LAK + Landauer transport predicts that the Σ29 (730)[001] symmetric tilt grain boundary in bcc W (remark: the same calculation in r2SCAN missed its lab check) has an area-specific resistance of 2.07 fΩ m², a mean electron reflectance of 61.0 % and a conductance per area from the Landauer formula of 0.2949 ×10¹⁵ S/m².
PBEsol + Landauer transport predicts that the bcc Mo(110) / 12.5 F atoms per nm² / bcc Mo(110) junction (listed from the bottom up, close-packed rows parallel) (remark: the same calculation in r2SCAN missed its lab check on sharp joins of pure metals; an idealized interface; a lower structure may exist) has an area-specific resistance of 1.28 fΩ m², a mean electron reflectance of 60.4 % and a conductance per area from the Landauer formula of 0.4724 ×10¹⁵ S/m².
PBEsol + Landauer transport gives the Σ11 (441)/(-2-25)[1-10] asymmetric tilt grain boundary in fcc Cu (remark: the same calculation in r2SCAN missed its lab check; a lower structure may exist; may depend on the cell's size; the boundary changed form in its last relaxation) an area-specific resistance of 0.160 fΩ m², an average electron reflection coefficient, incident from the (441) grain of 16.6 %, an average electron reflection coefficient, incident from the ($\bar{2}$$\bar{2}$5) grain of 14.5 % and a conductance per area from the Landauer formula of 0.9706 ×10¹⁵ S/m².
PBEsol + Landauer transport predicts that the NiAl(110)/O/NiAl(110) sandwich (CsCl-type NiAl, 6.9 O atoms per nm²) (written bottom/top, parallel close-packed rows) (remark: the same calculation in r2SCAN missed its lab check on sharp joins of pure metals; an idealized interface) has an area-specific resistance of 1.70 fΩ m², a mean electron reflectance of 63.7 % and a conductance per area from the Landauer formula of 0.3744 ×10¹⁵ S/m².
LAK + Landauer transport gives the Σ17(410)[001] STGB in fcc Ir (remark: the same calculation in r2SCAN missed its lab check) an area-specific resistance of 0.655 fΩ m², a mean electron reflectance of 56.8 % and a conductance per area from the Landauer formula of 0.8673 ×10¹⁵ S/m².
r2SCAN + Landauer transport predicts that the (107)[010] symmetric tilt GB in C11b-structure MoSi$_{2}$ (remark: this method missed its lab check on pure metals' clean boundaries; sensitive to the cell, as the crystal has few channels; may not be converged) has an area-specific resistance of 10.1 fΩ m², a mean electron reflectance of 57.3 % and a conductance per area from the Landauer formula of 0.05669 ×10¹⁵ S/m².
r2SCAN + Landauer transport gives the Σ11 (441)/(-2-25)[1-10] asymmetric tilt grain boundary in CsCl-type RuAl (remark: this method missed its lab check on pure metals' clean boundaries; may not be converged) an area-specific resistance of 1.32 fΩ m², an average electron reflection coefficient, incident from the (441) grain of 64.3 %, an average electron reflection coefficient, incident from the ($\bar{2}$$\bar{2}$5) grain of 63.9 % and a conductance per area from the Landauer formula of 0.4874 ×10¹⁵ S/m².
PBEsol+SOC + Landauer transport predicts that the Σ5 (310)[001] symmetric tilt grain boundary in bcc Ta (remark: the same calculation in r2SCAN missed its lab check) has an area-specific resistance of 1.23 fΩ m², a mean electron reflectance of 68.8 % and a conductance per area from the Landauer formula of 0.5598 ×10¹⁵ S/m².
LAK + Landauer transport gives the Σ21 (111) twist grain boundary in fcc Rh (remark: the same calculation in r2SCAN missed its lab check) an area-specific resistance of 0.276 fΩ m², a mean electron reflectance of 38.1 % and a conductance per area from the Landauer formula of 1.383 ×10¹⁵ S/m².
r2SCAN + Landauer transport gives the bcc Mo(110)/fcc Cu(111) interface with 7.8 Cl atoms/nm² (bottom layer named first, 11:14 surface-cell coincidence, residual strain ≤ 1.7%, close-packed rows at 4° to those of the preceding crystal) (remark: this method missed its lab check on sharp joins of pure metals; an idealized interface) an area-specific resistance of 2.02 fΩ m², a R̄ (incident from bottom Mo) of 70.1 %, an electron reflection coefficient R (mean), top Cu side incidence of 69.2 % and a conductance per area from the Landauer formula of 0.3441 ×10¹⁵ S/m².
PBEsol + Landauer transport predicts that the asymmetric 48.2° grain boundary (5 -7 1)/(-1 -1 1) (Σ15) in fluorite CoSi2 (remark: the same calculation in r2SCAN missed its lab check on pure metals' clean boundaries) has an area-specific resistance of 1.98 fΩ m², an average electron reflection coefficient, incident from the (5 $\bar{7}$ 1) grain of 61.2 %, an average electron reflection coefficient, incident from the ($\bar{1}$ $\bar{1}$ 1) grain of 62.6 % and a conductance per area from the Landauer formula of 0.3128 ×10¹⁵ S/m².